Calculated properties

- VNi$_2$Te$_6$ (C2/m), under 6 GPa: HSE12s magnetic moment per atom 0.29 Bohr magnetons per atom